{"formula": "bixbyite In2O3", "case": "Mg_{In}-N_{O}, charge +1, spin 1/2, on the In site with 6 O at a mean 2.19 Å, about C1 symmetry, nucleus: In with 5 O at 2.12 to 2.24 Å and 1 N at 2.29 Å, 2.29 Å from the atom with the most spin", "xc": "r²SCAN on HSE06 geometries", "remark": "the sign means little, as η is near 1", "quadrupolar coupling constant CQ of ¹¹⁵In [MHz]": 104}